At the r2SCAN+SOC level, Ca3Si2O6(OH)2·2H2O (#9) shows a r2SCAN gap with the coupling of 5.46 eV.
According to DFT (r2SCAN), TaRhP (P-62m) has a states at the Fermi level per eV per atom of its element (Ta 5d) of 0.70, a states at the Fermi level per eV per atom of its element (Rh 4d) of 0.25 and a states at the Fermi level per eV per atom of its element (P 3p) of 0.056.
According to r2SCAN shifted to the HSE06 gap, LiZrSbS4 (#74) has a refractive index at 589 nm (along a) of 3.44, a refractive index at 589 nm (along b) of 3.71 and a refractive index at 589 nm (along c) of 4.37.
At the r2SCAN+rVV10 level, Rb8Pt3O8 (C2/m) shows a net moment of 0.00 μB/atom.
At the DFT (r2SCAN) level, Mg5Pt2AgIn2 (#127) shows a resistivity times mean free path along worst axis of 18.8 ×10⁻¹⁶ Ω m².
At the DFT (r2SCAN) level, dialuminum trisulfide (#167) shows a mean Bader charge (Al) of 2.37 e and a mean Bader charge (S) of -1.58 e.
At the DFT (r2SCAN) level, Pd6Pt3Zn (#11) shows a calculated band gap with spin-orbit coupling of 0.00 eV.
According to DFT (r2SCAN), Sr2Co3RuGe4 (#115) has a field gradient Vzz (Sr) of -4.95 ×10²¹ V/m², a field gradient's asymmetry (Sr) of 0.11, a quadrupole coupling size (Sr) of 36.5 MHz, a highest NQR line (Sr) of 6.08 MHz, a field gradient Vzz (Ru) of 3.19 ×10²¹ V/m² and a field gradient's asymmetry (Ru) of 0.07.
According to DFT (r2SCAN), Ca6Ga5Al (Cmmm) has a shear modulus of 27.3 GPa, a Young's modulus of 67.3 GPa, a Poisson ratio of 0.23, a density of 3.49 g/cm³, a hydrostatic bulk modulus of 41.8 GPa and a universal anisotropy index of 2.4.
At the DFT (r2SCAN) level, CaZr5N6 (#12) shows a nearest neighbours (Zr–N) of 2.26 Å and a nearest neighbours (Ca–N) of 2.36 Å.
According to r2SCAN+U+rVV10, C4H8MnN2O6 (#15) has a gap slope with pressure of -22.1 meV/GPa, a calculated gap slope with log volume of 0.35 eV, a log moment slope with log volume of 0.01 and a hydrostatic bulk modulus of 16.0 GPa.
At the DFT (r2SCAN) level, TiZn7 (#166) shows an electrons per atom (filled shells, Ti 3d) of 3.6, a band centre from the Fermi level (filled shells, Ti 3d) of -1.76 eV, an electrons per atom (filled shells, Zn 3d) of 10 and a band centre from the Fermi level (filled shells, Zn 3d) of -8.05 eV.
According to r2SCAN+U, Y3FeO6 (#36) has an electron mass (along a) of 10 m_e, an electron mass (along c) of 12 m_e and an electron mass (along b) of 18 m_e.
According to r2SCAN+U+rVV10, Cs2CoBr2F2 (#12) has a net moment of 0.43 μB/atom.
According to DFT (r2SCAN), La3Mg (#221) has an interband ε2 (0.5 eV) of 52, an interband ε2 (0.75 eV) of 43, an interband ε2 (1 eV) of 45, an interband ε2 (1.25 eV) of 42, an interband ε2 (1.5 eV) of 35 and an interband ε2 (2 eV) of 20.
According to DFT (r2SCAN), Pu2C3-type dithorium tricarbide has a states at Fermi level with spin-orbit coupling of 0.33 per eV per atom.
According to r2SCAN+U, Ca3LaCr2Ti2O12 (#1) has an elastic constant (C11) of 328 GPa, an elastic constant (C12) of 130 GPa, an elastic constant (C13) of 125 GPa, an elastic constant (C22) of 311 GPa, an elastic constant (C23) of 112 GPa and an elastic constant (C33) of 341 GPa.
At the DFT (r2SCAN) level, Sc6FeGa2 (#189) shows a net moment of 0.09 μB/atom.
At the DFT (r2SCAN) level, LiNdSn (#186) shows a states at the Fermi level of 0.17 per eV per atom.
At the DFT (r2SCAN) level, LaIrGa2 (#11) shows a states at the Fermi level of 0.59 per eV per atom.
At the DFT (r2SCAN) level, BaMg2Hf2O7 (#139) shows a bulk modulus of 163 GPa.
According to r2SCAN+rVV10, Ti2IrS6 (#12) has an absorption of a small sphere in water (400 to 700 nm) of 10 μm²/μm³ and an absorption of a small sphere in water (700 to 1350 nm) of 5.4 μm²/μm³.
At the DFT (r2SCAN) level, ZrVCo (#74) shows a volume of 14.9 Å³/atom.
According to DFT (r2SCAN), TmPdIn (#189) has an absorption of a small sphere in water (400 to 700 nm) of 18 μm²/μm³ and an absorption of a small sphere in water (700 to 1350 nm) of 6.4 μm²/μm³.
At the r2SCAN+rVV10 level, CsBiSnSe4 (#11) shows a band centre from the valence band top (filled shells, Sn 5s) of -7.91 eV, an electrons per atom (filled shells, Sn 5p) of 2.1, an electrons per atom (filled shells, Se 4p) of 4.6 and a band centre from the valence band top (filled shells, Se 4p) of -1.75 eV.
At the DFT (r2SCAN) level, Fe6ZnGe (#187) shows a states at the Fermi level of 0.53 per eV per atom.
At the r2SCAN+rVV10 level, vanadium trifluoride oxide (#7) shows a hole density of states mass of 17 m_e, an effective density of valence states at 300 K of 1.8e+21 per cm³ and a distance to the next valence band of 0.04 eV.
According to DFT (r2SCAN), Li2ZrP2 (#164) has a states at the Fermi level of 0.032 per eV per atom.
According to DFT (r2SCAN), K3TlAc2O6 (#12) has an electron density of states mass of 0.53 m_e, an effective density of conduction states at 300 K of 9.7e+18 per cm³, a distance to the next conduction band of 3.29 eV, a hole mass of 3.9 m_e, a hole density of states mass of 8.4 m_e and an effective density of valence states at 300 K of 6.1e+20 per cm³.
At the r2SCAN+rVV10 level, C9H8O (#14) shows an energy above hull of 209 meV/atom, a cohesive energy of 5.13 eV/atom and a density of 1.32 g/cm³.
According to DFT (r2SCAN), VCoRhZn (#216) has an interband ε2 (3 eV) of 23 and an interband ε2 (5 eV) of 8.4.
According to DFT (r2SCAN), gadolinium scandium oxide (#74) has an electron mass (along a) of 16 m_e and an electron mass (along b) of 21 m_e.